At the LAK on r2SCAN geometries level, an O atom (bonded to 4 Zn; 2.84 Å from the defect) at interstitial H (charge +1; as a hydroxyl; nearest metals Zn at 2.4 Å, Zn at 2.5 Å, Zn at 2.5 Å, Zn at 2.6 Å and Zn at 2.6 Å) in a-Ga-Zn-O (cation ratio Ga:Zn = 1:5) (remark: such values missed their lab check; a learned potential made the glass) shows a quadrupole coupling C_Q of ¹⁷O of -1.11 MHz.

According to r2SCAN with semicore states, an O atom (bonded to 3 Ga at 1.87 to 1.90 Å) in In-Ga-Zn oxide (amorphous, 3:2:1 metal atomic ratio) (defect-free, quenched sample 7) (remark: such values missed their lab check; a learned potential made the glass) has a quadrupole coupling C_Q of ¹⁷O of 4.63 MHz.

At the LAK on r2SCAN geometries level, an O atom (bonded to 1 In and 3 Zn; 2.49 Å from the defect) at an O vacancy holding two H (charge 0; as two H on metals; the missing O was bonded to 3 In and 1 Zn; nearest metals In at 2.0 Å, Zn at 2.3 Å, In at 2.5 Å, In at 2.5 Å and Zn at 2.6 Å) in amorphous In-Ga-Zn oxide (In:Ga:Zn = 2:1:3) (remark: such values missed their lab check; a learned potential made the glass) shows a quadrupole coupling C_Q of ¹⁷O of -2.83 MHz.

According to r2SCAN, an O atom (bonded to 2 In and 2 Zn; 3.27 Å from the defect) at an O vacancy holding two H (charge +2; as one H on metal and a hydroxyl; the missing O was bonded to 4 Zn; nearest metals Zn at 1.9 Å, Zn at 1.9 Å, Zn at 2.0 Å, Zn at 2.0 Å and Ga at 3.6 Å) in In-Ga-Zn oxide (amorphous, 5:1:6 metal atomic ratio) (remark: such values missed their lab check; a learned potential made the glass) has a quadrupole coupling C_Q of ¹⁷O of 1.47 MHz and a field-gradient asymmetry η of 0.22.